Simulation summary

Q: What does rev-vdW-DF2 give for CH3OH* + O* → CH3O* + OH* on Ru(10-15) (8.9 O/nm² precoverage) (simulation cell of 1.35 nm² in the surface plane) (remark: the layer rearranges into a higher form than its reference, and a lower one may exist; the search may have missed a lower arrangement of the layer)?
A: The TS O···H distance (bond cleavage) is 1.32 angstrom, the transition-state H–O distance for the bond being formed is 1.13 angstrom, the TS imaginary mode frequency with a frozen slab (absolute value) is 455 1/cm and the Q_ads^TS (Bader, net) is -0.78 e.